Calculated properties

formula & case & method & remark & log10 of the uptake rate on TiC(100) over that on SiO$_{2}$ at 250 °C & log10 of the uptake rate on TiC(100) over that on SiO$_{2}$ at 400 °C & log10 of the uptake rate on TiC(100) over that on SiO$_{2}$ at 550 °C \\
\hline
bare TiC(100) vs. a-SiO$_{2}$, σ(OH) = 4.1 nm⁻² & initial uptake of MoOCl4 with no inhibitor, precursor supplied at 10 Pa & transition-state theory on optB88-vdW//r²SCAN+rVV10 (no better than guessing on published processes) & r2SCAN+rVV10 missed its lab check on sticking probabilities; first steps on ideal surfaces, not a film's selectivity; one patch of a glass that a learned potential made; the slab has a lower form; this approach missed its lab check on selectivity; uptake on TiC(100) may be too high & 1.1 & 1.9 & 2.4 \\